Simulation summary

## LaInO3(100) (orthorhombic perovskite structure) with a Cu(001) overlayer
r²SCAN+rVV10 results
remark: this method failed a lab check: a work of adhesion's change between two substrates
ideal work of separation (W_sep): 1.48 J/m2
min(W_sep, 2γ_metal): 1.48 J/m2
contact angle (CA): 105 deg